Relaxed structures from a DFT study of a Si dangling bond (backed by two Si and one O) near the interface of SiO2 on Si(001)

They can include metastable forms and reference structures, such as a clean host or a free molecule. Learned potentials proposed many of the starting structures, and made any amorphous part.

A reaction's end (FH7O87Si166), relaxed in r2SCAN:
261
Lattice="12.1738 0 0 0 12.1738 0 -0.3008 0.1299 29.8115" pbc="T T T"
O 5.98 6.065 0.095
Si 9.373 11.247 0.102
O 3.819 1.379 0.214
Si 2.476 8.948 0.4
Si 2.268 0.916 0.532
O 10.428 10.083 0.47
Si 4.492 5.545 0.632
Si 11.742 7.674 0.623
Si 7.127 10.564 0.619
Si 5.296 1.911 0.704
Si 11.917 3.905 0.724
Si 7.47 6.616 0.657
Si 9.57 3.277 0.887
O 9.892 0.298 1.011
Si 2.33 10.977 1.679
Si 3.529 7.335 1.819
Si 6.123 0.07 1.924
Si 1.123 2.429 1.94
Si 7.213 8.585 1.922
Si 10.918 9.427 1.915
Si 8.422 4.963 2.023
Si 12.112 5.864 1.975
Si 4.83 3.732 2.067
Si 9.671 1.389 2.214
Si 4.18 11.555 3.144
Si 5.335 8.006 3.234
Si 0.521 10.413 3.159
Si 2.925 3.136 3.309
Si 1.773 6.637 3.253
Si 9.048 9.089 3.322
Si 7.813 0.684 3.43
Si 11.59 1.78 3.444
Si 6.653 4.282 3.403
Si 10.255 5.552 3.377
Si 1.13 8.545 4.538
Si 3.551 1.217 4.558
Si 5.999 6.176 4.636
Si 4.758 9.798 4.625
Si 10.882 3.677 4.687
Si 2.37 4.913 4.717
Si 8.449 10.957 4.664
Si -0.043 12.106 4.718
Si 7.211 2.479 4.782
Si 9.658 7.339 4.752
Si 1.785 0.606 6.014
Si 5.337 1.833 6.016
Si 0.525 4.304 6.042
Si 4.207 5.526 6.034
Si 11.526 7.968 6.014
Si 2.934 9.152 5.968
Si 6.6 10.366 6.007
Si 10.266 11.554 6.042
Si 9.07 3.071 6.073
Si 7.806 6.734 6.054
Si 9.672 1.227 7.394
Si 1.145 2.452 7.364
Si 4.779 3.674 7.378
Si 8.432 4.901 7.409
Si -0.071 6.133 7.387
Si 3.57 7.351 7.374
Si 7.208 8.557 7.405
Si 10.882 9.753 7.414
Si 2.361 10.962 7.377
Si 5.989 12.193 7.374
Si 7.824 0.637 8.73
Si 11.496 1.855 8.74
Si 2.958 3.077 8.736
Si 10.271 5.52 8.746
Si 1.754 6.724 8.744
Si 4.174 11.571 8.744
Si 6.602 4.27 8.754
Si 5.39 7.937 8.763
Si 9.044 9.143 8.769
Si 0.532 10.391 8.754
Si -0.074 0.051 10.114
Si 3.562 1.244 10.089
Si 7.232 2.457 10.112
Si 10.896 3.69 10.104
Si 2.372 4.897 10.109
Si 5.987 6.091 10.129
Si 9.636 7.303 10.133
Si 1.123 8.546 10.09
Si 4.786 9.764 10.113
Si 8.435 10.996 10.098
Si 5.39 1.844 11.446
Si 2.948 9.136 11.439
Si 1.744 0.661 11.479
Si 9.061 3.101 11.466
Si 0.565 4.277 11.47
Si 4.169 5.493 11.517
Si 7.814 6.676 11.506
Si 11.478 7.924 11.456
Si 6.61 10.395 11.46
Si 10.258 11.626 11.453
Si 9.679 1.295 12.823
Si 4.803 3.636 12.85
Si -0.039 6.1 12.811
Si 7.184 8.546 12.786
Si 10.83 9.767 12.766
Si 2.334 10.96 12.765
Si 5.995 12.222 12.829
Si 1.183 2.484 12.89
Si 8.442 4.862 12.918
Si 3.531 7.347 12.851
Si 8.988 9.194 14.117
Si 0.5 10.323 14.086
Si 4.138 11.551 14.133
Si 7.828 0.745 14.166
Si 11.493 1.908 14.214
Si 10.352 5.507 14.191
Si 1.736 6.692 14.247
Si 5.369 7.979 14.167
Si 3.044 3.014 14.288
Si 6.575 4.225 14.28
Si 9.707 7.398 15.439
Si 8.347 11.053 15.442
Si -0.084 12.16 15.415
Si 5.966 6.162 15.491
Si 3.591 1.103 15.628
Si 10.919 3.712 15.649
Si 2.503 4.894 15.607
Si 1.055 8.544 15.554
Si 4.766 9.781 15.555
Si 7.151 2.394 15.751
Si 7.925 6.597 16.659
Si 10.288 11.411 16.679
Si 1.782 0.106 16.815
Si 2.826 9.35 16.832
Si 6.424 10.928 16.793
Si 8.882 3.558 16.901
Si 0.679 4.333 16.934
Si 11.255 8.448 16.873
Si 5.538 1.056 16.999
Si 4.299 5.581 17.025
O 8.286 5.072 17.133
O 10.75 9.958 17.255
O 2.316 10.821 17.333
O 0.391 5.795 17.599
H 4.79 4.348 17.713
O 7.819 7.63 17.917
F 10.028 0.169 17.955
O 1.266 0.775 18.208
O 1.043 3.366 18.203
O 3.049 8.418 18.17
O 6.864 10.162 18.189
O 9.211 3.123 18.443
O 11.349 7.862 18.406
Si 4.116 7.294 18.681
Si 7.001 8.678 18.832
Si 11.714 6.352 18.854
O 10.372 5.479 18.994
O 5.51 8.082 18.989
Si 1.59 2.106 19.051
Si 4.618 1.361 19.2
O 3.202 2.199 19.24
Si 9.662 4.164 19.608
H 11.535 9.591 19.748
O 4.348 12.033 19.795
O 3.704 6.647 20.12
O 5.636 2.15 20.185
O 0.424 6.35 20.18
O 7.829 8.825 20.209
O 0.791 1.982 20.455
O 10.755 3.413 20.495
O 8.404 4.665 20.457
O 11.889 10.001 20.547
H 11.663 10.935 20.477
H 2.151 11.037 20.574
O 6.06 5.726 20.807
Si 3.481 11.412 21.045
O 10.615 0.852 21.137
O 8.021 1.482 21.058
O 8.722 11.147 21.15
Si 11.538 2.203 21.183
Si 4.68 6.357 21.389
H 1.231 8.99 21.446
Si 6.569 2.033 21.503
Si 7.257 4.936 21.539
Si 8.116 9.697 21.544
Si 9.117 0.449 21.649
Si 0.509 6.952 21.679
O 4.213 10.13 21.692
O 1.569 8.157 21.814
O 6.737 3.515 22.126
O 11.193 7.441 22.076
O 3.357 0.383 22.188
O 5.046 7.709 22.185
O 6.715 9.824 22.325
O 4.018 5.244 22.354
O 9.181 9.013 22.523
O 5.886 1.06 22.616
O 0.939 5.709 22.615
Si 5.224 9.26 22.587
O 11.772 2.663 22.715
O 7.753 5.842 22.788
Si 4.364 1.133 23.2
O 3.944 2.685 23.181
O 9.96 4.588 23.207
Si 10.352 8.18 23.226
O 9.036 0.581 23.262
Si 3.908 4.228 23.603
Si 11.007 3.536 23.846
Si 8.927 5.643 23.882
Si 1.135 5.317 24.162
O 9.669 7.044 24.172
O 11.301 9.093 24.183
O 4.972 9.425 24.189
O 2.486 4.47 24.322
O 11.308 0.242 24.439
Si 9.866 0.956 24.589
O 4.27 0.436 24.667
O -0.072 4.367 24.693
O 5.074 4.507 24.701
O 10.132 2.54 24.767
O 1.717 11.994 24.933
O 1.192 6.671 25.023
O 4.809 7.048 25.136
O 8.367 5.063 25.272
Si 5.438 8.505 25.444
O 7.066 8.493 25.583
Si 0.238 12.147 25.576
Si 3.103 12.271 25.74
Si 11.194 9.354 25.791
O 9.081 0.457 25.888
Si 4.957 5.621 25.871
O 9.602 9.427 26.056
O -0.222 10.727 26.246
O 0.329 1.298 26.549
Si 1.134 7.369 26.474
O 2.269 8.521 26.517
O 11.872 8.119 26.612
Si 8.09 9.258 26.588
O 2.924 1.391 26.709
O 3.315 11.004 26.718
Si 7.744 5.06 26.753
O 3.686 5.251 26.777
O 6.287 5.757 26.77
O 7.477 10.746 26.794
O 4.831 8.977 26.876
O 7.437 3.543 27.196
Si 8.293 12.091 27.17
Si 3.337 9.482 27.255
Si 1.57 1.916 27.44
O 1.756 3.538 27.604
O 1.385 6.197 27.587
O 7.275 1.02 27.75
Si 2.478 4.997 27.808
O 8.745 5.855 27.756
O 8.195 8.461 27.99
Si 7.285 2.496 28.405
O 9.338 11.726 28.35
Si 8.75 7.145 28.774
O 3.038 9.393 28.847
O 1.285 1.198 28.869
H -0.156 4.272 29.126
O 5.896 2.591 29.247
H 6.038 10.48 29.187
O 8.567 2.777 29.344
O 3.155 5.143 29.278
O 10.278 7.415 29.313
O 0.681 8.454 29.805

A reaction's end (FH7O87Si166), relaxed in r2SCAN:
261
Lattice="12.1738 0 0 0 12.1738 0 -0.3008 0.1299 29.8115" pbc="T T T"
O 5.979 6.07 0.097
Si 9.364 11.245 0.11
O 3.819 1.387 0.206
Si 2.468 8.944 0.4
Si 2.269 0.922 0.539
O 10.424 10.085 0.474
Si 4.491 5.552 0.633
Si 11.733 7.674 0.626
Si 7.12 10.563 0.625
Si 5.298 1.921 0.69
Si 11.916 3.905 0.724
Si 7.466 6.616 0.668
Si 9.567 3.282 0.884
O 9.885 0.302 1.007
Si 2.331 10.979 1.675
Si 3.525 7.338 1.821
Si 6.121 0.079 1.917
Si 1.123 2.433 1.945
Si 7.209 8.587 1.929
Si 10.915 9.428 1.919
Si 8.421 4.963 2.027
Si 12.109 5.865 1.975
Si 4.829 3.735 2.063
Si 9.668 1.394 2.211
Si 4.181 11.56 3.14
Si 5.331 8.008 3.236
Si 0.522 10.415 3.158
Si 2.927 3.14 3.31
Si 1.77 6.639 3.254
Si 9.046 9.091 3.325
Si 7.811 0.688 3.427
Si 11.588 1.781 3.443
Si 6.65 4.283 3.403
Si 10.255 5.553 3.379
Si 1.13 8.548 4.537
Si 3.551 1.22 4.556
Si 5.998 6.178 4.636
Si 4.758 9.804 4.623
Si 10.882 3.677 4.687
Si 2.37 4.917 4.717
Si 8.447 10.961 4.663
Si -0.043 12.108 4.716
Si 7.21 2.481 4.781
Si 9.658 7.341 4.753
Si 1.785 0.608 6.011
Si 5.337 1.835 6.014
Si 0.526 4.305 6.04
Si 4.207 5.53 6.033
Si 11.527 7.971 6.013
Si 2.935 9.156 5.966
Si 6.6 10.369 6.005
Si 10.266 11.556 6.04
Si 9.069 3.071 6.071
Si 7.806 6.735 6.052
Si 9.672 1.228 7.391
Si 1.147 2.454 7.361
Si 4.781 3.677 7.375
Si 8.432 4.902 7.405
Si -0.069 6.135 7.384
Si 3.573 7.355 7.372
Si 7.211 8.559 7.401
Si 10.882 9.755 7.412
Si 2.362 10.966 7.375
Si 5.99 12.195 7.372
Si 7.825 0.638 8.729
Si 11.497 1.857 8.735
Si 2.961 3.078 8.732
Si 10.272 5.522 8.74
Si 1.757 6.727 8.74
Si 4.177 11.573 8.742
Si 6.605 4.272 8.752
Si 5.396 7.938 8.76
Si 9.044 9.146 8.767
Si 0.533 10.393 8.751
Si -0.074 0.053 10.109
Si 3.566 1.247 10.085
Si 7.233 2.458 10.109
Si 10.897 3.693 10.096
Si 2.377 4.9 10.103
Si 5.992 6.093 10.127
Si 9.638 7.304 10.128
Si 1.126 8.548 10.086
Si 4.794 9.766 10.109
Si 8.435 10.998 10.098
Si 5.392 1.846 11.446
Si 11.479 7.925 11.449
Si 2.957 9.133 11.429
Si 1.748 0.662 11.47
Si 9.063 3.103 11.459
Si 0.567 4.281 11.458
Si 4.175 5.491 11.512
Si 7.818 6.681 11.506
Si 6.611 10.401 11.465
Si 10.26 11.628 11.45
Si 2.347 10.96 12.748
Si 5.996 0.056 12.836
Si 9.678 1.299 12.817
Si -0.034 6.102 12.802
Si 3.541 7.344 12.843
Si 7.192 8.552 12.79
Si 10.832 9.766 12.76
Si 1.186 2.49 12.875
Si 4.807 3.637 12.852
Si 8.445 4.862 12.913
Si 8.995 9.204 14.126
Si 0.519 10.31 14.059
Si 4.132 11.56 14.135
Si 7.831 0.759 14.169
Si 11.499 1.91 14.196
Si 10.357 5.506 14.179
Si 1.745 6.69 14.234
Si 5.375 7.978 14.165
Si 3.038 3.015 14.281
Si 6.584 4.22 14.281
Si 9.72 7.394 15.43
Si 8.351 11.072 15.45
Si -0.069 12.149 15.369
Si 5.979 6.16 15.487
Si 1.073 8.54 15.538
Si 4.774 9.785 15.546
Si 3.576 1.115 15.631
Si 10.927 3.71 15.637
Si 2.497 4.894 15.601
Si 7.151 2.398 15.768
Si 10.321 11.408 16.644
Si 7.942 6.593 16.654
Si 1.766 0.104 16.802
Si 2.835 9.358 16.82
Si 6.417 10.941 16.79
Si 8.903 3.562 16.907
Si 0.68 4.325 16.937
Si 11.279 8.436 16.858
Si 5.521 1.055 16.99
Si 4.301 5.575 17.008
O 8.312 5.077 17.147
O 10.774 9.948 17.194
O 2.313 10.825 17.329
O 0.385 5.767 17.634
H 4.782 4.348 17.714
O 7.839 7.626 17.912
O 10.075 0.213 17.971
O 1.197 0.756 18.197
O 1.054 3.343 18.193
O 3.061 8.43 18.167
O 6.847 10.141 18.166
H 8.671 0.539 18.422
O 9.3 3.156 18.445
O 11.381 7.872 18.387
H 10.81 0.344 18.583
F 7.725 0.67 18.568
Si 4.125 7.29 18.656
Si 7.007 8.669 18.815
Si 11.734 6.383 18.877
Si 1.575 2.078 19.046
O 5.523 8.057 18.977
O 10.379 5.545 19.091
Si 4.624 1.331 19.203
O 3.183 2.134 19.238
Si 9.679 4.196 19.635
O 4.355 12.002 19.811
O 3.694 6.669 20.104
O 5.609 2.134 20.211
O 0.488 6.424 20.183
O 7.826 8.823 20.198
O 0.767 1.971 20.45
O 10.774 3.456 20.534
O 8.378 4.635 20.455
H 2.14 11.025 20.573
O 6.044 5.732 20.798
Si 3.475 11.394 21.049
O 10.572 0.886 21.1
O 8.681 11.174 21.105
O 8.018 1.547 21.162
Si 11.526 2.212 21.199
H 2.135 8.507 21.315
Si 4.659 6.352 21.378
Si 6.537 2.055 21.534
Si 7.237 4.942 21.535
Si 8.103 9.717 21.517
Si 9.094 0.455 21.654
Si 0.559 6.942 21.708
O 4.162 10.073 21.683
O 11.33 7.683 22.027
O 1.823 7.906 21.995
O 6.675 3.548 22.143
O 3.35 0.345 22.206
O 5.042 7.692 22.19
O 3.974 5.232 22.32
O 6.697 9.826 22.298
O 9.194 9.063 22.498
Si 5.217 9.245 22.581
O 5.858 1.082 22.651
O 11.76 2.629 22.741
O 0.717 5.647 22.658
O 7.764 5.857 22.766
Si 4.332 1.134 23.216
O 3.874 2.676 23.174
O 9.956 4.569 23.203
Si 10.389 8.256 23.2
O 9.049 0.481 23.271
Si 3.855 4.226 23.579
Si 10.975 3.502 23.863
Si 8.949 5.662 23.85
O 9.744 7.047 24.074
Si 1.049 5.285 24.192
O 11.282 9.161 24.213
O 4.976 9.424 24.182
O 2.432 4.485 24.29
O 11.309 0.244 24.462
Si 9.848 0.916 24.594
O 4.246 0.444 24.686
O 10.061 2.51 24.748
O 5.023 4.501 24.675
O -0.116 4.302 24.759
O 1.123 6.651 25.033
O 1.7 11.987 24.968
O 4.803 7.044 25.115
O 8.388 5.13 25.261
Si 5.429 8.498 25.437
O 7.057 8.486 25.59
Si 0.225 12.156 25.612
Si 4.936 5.614 25.849
Si 11.172 9.38 25.826
Si 3.09 12.271 25.766
O 9.067 0.42 25.894
O 9.578 9.425 26.084
O -0.25 10.75 26.3
Si 1.108 7.373 26.477
O 2.252 8.519 26.494
O 0.317 1.318 26.566
O 11.854 8.135 26.627
Si 8.064 9.258 26.608
O 2.913 1.392 26.733
Si 7.744 5.073 26.735
O 6.27 5.734 26.742
O 3.313 10.999 26.733
O 3.662 5.262 26.759
O 7.442 10.742 26.811
O 4.814 8.961 26.867
O 7.461 3.546 27.169
Si 3.322 9.469 27.248
Si 8.271 12.082 27.179
Si 1.56 1.928 27.457
O 1.749 3.55 27.611
O 1.373 6.209 27.595
O 7.267 1.03 27.747
Si 2.47 5.01 27.809
O 8.725 5.868 27.756
O 8.166 8.464 28.011
Si 7.286 2.512 28.39
O 9.318 11.717 28.355
Si 8.737 7.148 28.784
O 3.023 9.369 28.838
O 1.272 1.211 28.883
H -0.157 4.274 29.127
O 5.894 2.61 29.23
H 6.034 10.476 29.193
O 8.563 2.791 29.336
O 3.159 5.156 29.271
O 10.268 7.42 29.314
O 0.671 8.454 29.807

A reaction's end (FH7O87Si166), relaxed in r2SCAN:
261
Lattice="12.1738 0 0 0 12.1738 0 -0.3008 0.1299 29.8115" pbc="T T T"
O 0.975 8.328 -0.002
O 5.981 6.07 0.099
Si 9.368 11.247 0.121
O 3.819 1.389 0.21
Si 2.469 8.951 0.407
Si 2.269 0.923 0.541
O 10.43 10.089 0.482
Si 4.492 5.554 0.637
Si 11.737 7.678 0.631
Si 7.124 10.566 0.634
Si 5.295 1.924 0.703
Si 11.919 3.909 0.729
Si 7.468 6.618 0.672
Si 9.572 3.285 0.894
O 9.89 0.306 1.014
Si 2.333 10.983 1.683
Si 3.529 7.342 1.824
Si 6.123 0.082 1.925
Si 1.125 2.435 1.948
Si 7.213 8.588 1.934
Si 10.92 9.43 1.927
Si 8.424 4.967 2.033
Si 12.114 5.868 1.979
Si 4.828 3.74 2.071
Si 9.672 1.397 2.22
Si 4.184 11.563 3.149
Si 5.335 8.011 3.242
Si 0.526 10.418 3.166
Si 2.928 3.143 3.316
Si 1.775 6.642 3.258
Si 9.051 9.094 3.331
Si 7.814 0.691 3.434
Si 11.593 1.784 3.45
Si 6.653 4.286 3.408
Si 10.259 5.556 3.383
Si 1.137 8.55 4.543
Si 3.556 1.224 4.564
Si 6.004 6.181 4.641
Si 4.764 9.807 4.63
Si 10.887 3.681 4.692
Si 2.375 4.92 4.723
Si 8.453 10.964 4.668
Si -0.037 12.112 4.723
Si 7.214 2.485 4.787
Si 9.665 7.343 4.758
Si 1.791 0.611 6.019
Si 5.343 1.84 6.023
Si 0.531 4.308 6.046
Si 4.213 5.532 6.038
Si 11.534 7.973 6.018
Si 2.942 9.159 5.973
Si 6.607 10.373 6.011
Si 10.271 11.559 6.046
Si 9.075 3.075 6.076
Si 7.813 6.737 6.056
Si 9.68 1.232 7.396
Si 1.153 2.458 7.368
Si 4.789 3.683 7.385
Si 8.439 4.905 7.41
Si -0.063 6.137 7.389
Si 3.58 7.357 7.378
Si 7.221 8.561 7.404
Si 10.89 9.758 7.416
Si 2.37 10.968 7.382
Si 5.999 12.2 7.379
Si 7.835 0.645 8.736
Si 11.503 1.861 8.742
Si 2.967 3.082 8.739
Si 10.279 5.523 8.745
Si 1.764 6.728 8.743
Si 4.186 11.575 8.747
Si 6.614 4.279 8.762
Si 5.407 7.939 8.762
Si 9.055 9.147 8.771
Si 0.541 10.396 8.756
Si -0.065 0.057 10.114
Si 3.576 1.249 10.09
Si 7.247 2.467 10.119
Si 10.905 3.697 10.105
Si 2.38 4.903 10.109
Si 6.005 6.102 10.138
Si 9.647 7.305 10.132
Si 1.133 8.548 10.089
Si 4.807 9.764 10.109
Si 8.449 11.002 10.098
Si 5.405 1.848 11.448
Si 2.969 9.132 11.425
Si 1.758 0.665 11.474
Si 9.075 3.114 11.476
Si 0.574 4.281 11.47
Si 4.182 5.494 11.513
Si 7.832 6.691 11.521
Si 11.486 7.924 11.455
Si 6.627 10.4 11.461
Si 10.269 11.633 11.456
Si 2.356 10.956 12.739
Si 9.699 1.306 12.826
Si 4.817 3.641 12.849
Si -0.031 6.102 12.815
Si 3.542 7.344 12.843
Si 7.218 8.57 12.804
Si 10.849 9.769 12.76
Si 6.016 12.225 12.829
Si 1.191 2.486 12.885
Si 8.462 4.879 12.936
Si 9.018 9.241 14.146
Si 0.533 10.315 14.054
Si 4.149 11.555 14.114
Si 7.846 0.759 14.167
Si 11.523 1.881 14.216
Si 10.369 5.53 14.221
Si 1.75 6.686 14.245
Si 5.387 7.973 14.151
Si 3.056 3.01 14.278
Si 6.586 4.227 14.284
Si -0.12 12.095 15.386
Si 5.982 6.168 15.491
Si 9.737 7.449 15.471
Si 1.061 8.54 15.535
Si 4.753 9.765 15.523
Si 8.404 11.114 15.484
Si 3.579 1.094 15.613
Si 10.931 3.694 15.64
Si 2.504 4.88 15.603
Si 7.153 2.394 15.756
Si 7.951 6.597 16.651
Si 6.399 10.923 16.719
Si 1.757 0.087 16.774
Si 2.822 9.344 16.809
Si 8.899 3.547 16.895
Si 0.678 4.316 16.931
Si 11.293 8.524 16.906
Si 10.282 11.527 16.876
Si 5.521 1.049 16.989
Si 4.308 5.566 17.014
O 8.315 5.071 17.106
O 10.883 10.05 17.304
O 2.329 10.815 17.308
O 0.391 5.78 17.596
F 10.682 0.719 17.68
H 4.809 4.35 17.724
O 7.818 7.584 17.954
O 6.863 10.123 18.139
O 1.31 0.756 18.189
O 1.04 3.354 18.203
O 3.048 8.413 18.159
O 11.37 7.869 18.406
H 8.293 10.851 18.438
O 9.081 11.443 18.443
O 9.2 3.135 18.452
Si 4.11 7.282 18.658
Si 11.715 6.359 18.838
Si 6.986 8.64 18.826
Si 1.581 2.085 19.04
O 10.367 5.498 19.006
O 5.495 8.076 19
Si 4.599 1.355 19.197
O 3.191 2.199 19.263
H 9.492 11.374 19.317
Si 9.664 4.174 19.607
O 4.337 12.029 19.812
O 3.688 6.7 20.14
O 5.622 2.148 20.18
O 0.432 6.335 20.169
O 7.818 8.876 20.193
O 0.767 1.956 20.44
O 10.755 3.426 20.502
O 8.403 4.668 20.464
H 2.131 11.011 20.567
O 6.06 5.739 20.805
Si 3.454 11.402 21.045
O 7.982 1.469 21.094
H 2.398 7.995 21.096
O 10.566 0.875 21.154
Si 11.527 2.201 21.179
O 8.733 11.149 21.178
Si 4.684 6.358 21.394
Si 6.53 2.042 21.51
Si 7.256 4.939 21.54
Si 8.105 9.694 21.563
Si 9.091 0.469 21.701
Si 0.544 6.94 21.657
O 4.199 10.114 21.686
O 1.713 8.049 21.77
O 6.711 3.527 22.125
O 11.318 7.637 22.053
O 3.323 0.361 22.199
O 5.038 7.71 22.198
O 3.996 5.242 22.333
O 6.708 9.822 22.339
O 9.184 9.001 22.515
O 5.841 1.077 22.625
O 0.793 5.672 22.632
Si 5.211 9.264 22.599
O 11.767 2.646 22.718
O 7.758 5.849 22.787
Si 4.317 1.137 23.203
O 3.884 2.687 23.174
O 9.954 4.566 23.194
Si 10.394 8.219 23.227
O 9 0.559 23.307
Si 3.871 4.232 23.591
Si 10.996 3.516 23.848
Si 8.947 5.644 23.867
O 9.744 7.025 24.114
Si 1.077 5.313 24.173
O 11.282 9.147 24.218
O 4.961 9.429 24.198
O 2.454 4.504 24.304
O 11.285 0.24 24.467
Si 9.845 0.952 24.622
O 4.238 0.445 24.672
O -0.098 4.336 24.727
O 5.044 4.505 24.681
O 10.103 2.536 24.768
O 1.137 6.678 25.019
O 1.691 11.991 24.958
O 4.805 7.046 25.127
O 8.389 5.098 25.271
Si 5.427 8.502 25.451
O 7.055 8.498 25.593
Si 0.217 12.158 25.607
Si 11.174 9.377 25.831
Si 3.082 12.272 25.755
O 9.063 0.462 25.922
Si 4.947 5.615 25.859
O 9.58 9.429 26.084
O -0.248 10.748 26.296
Si 1.115 7.376 26.474
O 2.256 8.524 26.502
O 0.313 1.317 26.565
O 11.858 8.133 26.632
Si 8.067 9.264 26.612
O 2.909 1.393 26.723
Si 7.749 5.067 26.748
O 6.282 5.743 26.749
O 3.31 11.002 26.721
O 3.676 5.252 26.768
O 7.451 10.752 26.81
O 4.815 8.967 26.88
O 7.454 3.545 27.186
Si 8.27 12.092 27.197
Si 3.321 9.478 27.255
Si 1.559 1.926 27.456
O 1.751 3.547 27.612
O 1.38 6.204 27.58
O 7.258 1.027 27.773
Si 2.475 5.006 27.81
O 8.734 5.869 27.76
O 8.168 8.465 28.011
Si 7.282 2.513 28.41
O 9.321 11.718 28.365
Si 8.741 7.15 28.789
O 3.021 9.386 28.843
O 1.276 1.206 28.881
H -0.156 4.277 29.131
O 5.891 2.62 29.246
H 6.042 10.481 29.198
O 8.564 2.791 29.348
O 3.157 5.16 29.274
O 10.271 7.426 29.318
